Calculated properties

| compound | theory | result |
|---|---|---|
| Nb₂GaC(0001) (P6₃/mmc)/TaNi₃(001) (Pmmn) junction | r2SCAN+rVV10 | work of separation per unit area 5.08 J m-2; closest atomic contact across the interface 2.37 Å; interfacial contact potential -0.18 eV |
| Ba₄As₂O(001) (I4/mmm) with a GeSe(001) (Pnma) overlayer | r2SCAN+rVV10 with HSE06 band edges | valence-band edge of GeSe above that of Ba₄As₂O -1.21 eV; conduction-band edge of GeSe above that of Ba₄As₂O -1.02 eV |